First-principles data

| Crystal | Space group | Method | Result |
|---|---|---|---|
| Al₃CoO₆ | No. 155 | r2SCAN+U | mass density 4.61 g cm⁻³; ΔE vs. competing phases 20 meV atom⁻¹ |
| CrPtO₄ | No. 109 | r²SCAN | mass density 8.46 g cm⁻³; ΔE vs. competing phases -3 meV atom⁻¹; cohesive energy (E_coh) 4.83 eV per atom; density of states at the Fermi level 0.31 per eV per atom |
| AlNO₄ | No. 2 | r2SCAN+rVV10 | mass density 2.58 g cm⁻³; ΔE vs. competing phases 67 meV atom⁻¹; cohesive energy (E_coh) 4.78 eV per atom |
| MnFe3F12 | C2/c | r2SCAN+U | mass density 3.72 g cm⁻³; ΔE vs. competing phases 14 meV atom⁻¹ |